Computed values

monoclinic Ni₂Pt₄Fe₃ (space group C2/m, No. 12), (100) surface plane, t_film = 11.8 Å by DFT (PBEsol) (remark: doubtful: the result may have an error that comes from the set-up or the analysis) -> largest on-site spin moment 3.064 μ_B
BaRuV2O8 (space group P-3m1), (10-10) surface, 4.8 Å film by DFT (r2SCAN) -> largest on-site spin moment 0.571 μ_B
VLuO₃ perovskite, (001) surface plane, t_film = 10.3 Å by hybrid DFT (HSE06) -> largest on-site spin moment 1.632 μ_B
monoclinic CuCaF₅ (space group C2/c, No. 15) by N12 (remark: not the ground state; doubtful: the moment doesn't fit the electron count, so bands are partly filled on this k-mesh) -> largest on-site spin moment 0.682 μ_B
monoclinic CdK₂N₁₂ (space group C2/m, No. 12), V_K×, cell size N_atoms = 45 by DFT (LDA) -> largest on-site spin moment 0.059 μ_B
rhombohedral FeInB₂O₆ (space group R3̄, No. 148) by DFT (LDA) (remark: not the ground state) -> largest on-site spin moment 4.004 μ_B
monoclinic TaBiBa₂O₆ (space group C2/m, No. 12), Ge_Ta, 1/4 substitution by DFT (r2SCAN) -> largest on-site spin moment 0.053 μ_B
cubic Fe₃Si (space group Fm3̄m, No. 225), Mn_Fe (next to 4 Fe and 4 Si), 16.7% Mn doping by DFT (r2SCAN) -> largest on-site spin moment 3.000 μ_B
tetragonal AgCoHf₄ (space group P4/mmm, No. 123), (101) surface plane, t_film = 9.1 Å by hybrid DFT (HSE06) (remark: doubtful) -> largest on-site spin moment 1.669 μ_B
M-TaYO₄, As_O (3-fold site), 1/16 substitution by hybrid DFT (HSE06) (remark: doubtful: differences from other cells or methods may come from unequal k-meshes, smearings or other settings) -> largest on-site spin moment 0.317 μ_B
orthorhombic MnTlCl₃ (space group Pnma, No. 62), (010) surface plane, t_film = 7.5 Å by optPBE-vdW -> largest on-site spin moment 4.430 μ_B
monoclinic AsOF (space group Cc, No. 9), Ge_As, 1/12 substitution by DFT (PBEsol) (remark: doubtful: differences from other cells or methods may come from unequal k-meshes, smearings or other settings) -> largest on-site spin moment 0.722 μ_B